Simulation summary

Within HSE06, Sr₉Te₂SeC₉ (space group P6̄2m) is found to have a computed Eg (direct) of 2.159 eV.

Within PBEsol, Au₄Sc₄Te₇Se (space group R3m) is found to have a cell volume per atom of 26.2 Å³ per atom.

Within r2SCAN, NaRuS2 (space group P-3m1) is found to have a density of states within about 0.2 eV of the Fermi energy of 1.037 states/eV per atom, an average Fermi velocity of 1.931 10⁵ m/s, a shear modulus (VRH average) of 34.32 GPa, an isotropic Young's modulus in the Voigt–Reuss–Hill (VRH) scheme of 89.32 GPa, an elastic stiffness c11 of 138.5 GPa and an elastic stiffness c12 of 76.21 GPa.

Within LDA, Y₂S₂Te (space group P3̄m1) is found to have a me* of 0.59 m_e.

chromium monosilicide (CrSi) (space group P2₁/c) (-3% axial strain along [100] at fixed cross-section) was studied in r2SCAN (remark: doubtful), where its strain energy per atom equals 16.23 meV atom⁻¹.

C34H44 (space group P-1) was studied in vdW-DF2, where its computed E_gap equals 1.55 eV.

GaIn₃AsSb₃ (space group R3m) ((101̄0) in-plane biaxial strain of -1.6%) was studied in BEEF-vdW, where its cell volume per atom equals 33.2 Å³ per atom.

cadmium zirconium nitride (CdZrN₂) (space group P3m1) was studied in PBEsol, where its reciprocal of the direction-averaged inverse hole effective mass equals 0.415 m_e, its shear modulus (VRH average) equals 58.35 GPa, its isotropic Young's modulus in the Voigt–Reuss–Hill (VRH) scheme equals 157.6 GPa, its elastic stiffness c11 equals 315.8 GPa and its elastic stiffness c12 equals 114.6 GPa.